At the r2SCAN+SOC level, a neutral vacant Pd site (site 2 of 7) in monoclinic In5Pd11 [P2/m] (In-rich environment, 32 atoms per supercell) (remark: doubtful: it includes the strain energy of another functional's geometry) shows a formation enthalpy of 0.42 eV. At the DFT (r2SCAN) level, the (001) surface of monoclinic Pd6Pt2Nb [C2/m] (film 11.8 angstroms in thickness) shows a surface formation energy of 1.62 J/m2. According to HSE12s, a neutral Cu-on-Al antisite in La2Cu3Al [P63/mmc] (36-atom cell) has an electronic DOS in a window of about ±0.4 eV centered on the Fermi energy of 0.432 states/eV per atom. At the hybrid DFT (HSE06) level, triclinic Mg2Cd8SeSTe8 [P1] shows a mixing energy relative to Cd4MgSTe4 and Cd4MgSeTe4 in the Cm structure of 0.143 meV atom⁻¹. At the DFT (r2SCAN) level, the (100) surface of orthorhombic Mn2MoB4 [Immm] (film 7.5 angstroms in thickness) shows an electronic DOS in a window of about ±0.2 eV centered on the Fermi energy of 0.334 states/eV per atom, a near-EF spin polarization of -11.28 % and a highest spin magnetic moment among all atomic sites of 3.083 μB. According to DFT (r2SCAN), orthorhombic Ga2AgLa [Cmcm] has a density of 7.485 g/cm3, an average nearest-neighbor distance ⟨dNN⟩ of 2.778 Å, a cell length a of 4.793 Å, a b lattice parameter of 10.64 Å, a lattice constant c of 6.720 Å and an avg. distance from Ag to its 11 NNs of 3.072 Å. According to rev-vdW-DF2, neutral Ta on the Ti site in trigonal Ti2TaSr3O9 [P-3m1] (45-atom supercell) has an electronic DOS in a window of about ±0.4 eV centered on the Fermi energy of 0.206 states/eV per atom. According to N12, the (001) surface of orthorhombic GaIn6Mg5 [Immm] (film 6.7 angstroms in thickness) has a work function Φ of 3.70 eV.